Calculated properties

At the r2SCAN+rVV10 level, the short-circuited TiC(111)/Pca2_1-ZrO2(001)/TiC(111) heterostructure with each electrode terminated by its Ti plane (8 cation planes thick, rock-salt TiC strained to fit the film, abrupt single-domain model, polarization counted from cubic fluorite) (remark: not checked against measurements; the film became distorted at an interface) shows a P_⊥(mid-film)/P_⊥(bulk) of 98 %. According to r2SCAN+rVV10, a short-circuited IrO2(101)/P4mm-PbZr0.5Ti0.5O3(001)/IrO2(101) heterostructure with O-terminated IrO2 at both interfaces (11 cation planes thick, ending in PbO, ordered alloy, rutile IrO2 strained to fit the film, single domain) (remark: not checked against measurements; the electrode is strained by up to 5.9%; an interface reacted) has a P_⊥(mid-film)/P_⊥(bulk) of 95 %. At the r2SCAN+rVV10 level, the Au(001)/w-Al0.67Sc0.33N(0001)/Au(001) capacitor in short circuit (8 cation planes thick, ordered alloy with zigzag chains of the rarer cation, fcc Au strained to fit the film, abrupt single-domain model) (remark: not checked against measurements) shows a P_⊥(mid-film)/P_⊥(bulk) of 95 %. According to r2SCAN+rVV10, a shorted metal/Al0.67Sc0.33N/metal structure ((0001)-oriented wurtzite film, Ru(0001) electrodes) (8 cation planes thick, ordered alloy with zigzag chains of the rarer cation, hcp Ru strained to fit the film, abrupt single-domain model, with 2/3 N added for each outermost cation at its top interface, polarized away from the top interface) (remark: not checked against measurements) has a P_⊥(mid-film)/P_⊥(bulk) of 96 %. According to r2SCAN+rVV10, a wurtzite-type AlN(0001) capacitor with Ti-terminated TiN(111) electrodes at zero bias (8 cation planes thick, rock-salt TiN strained to fit the film, abrupt single-domain model, with 1/3 N added for each outermost cation at its top interface, polarized toward the top interface) (remark: not checked against measurements) has a P_⊥(mid-film)/P_⊥(bulk) of 102 %.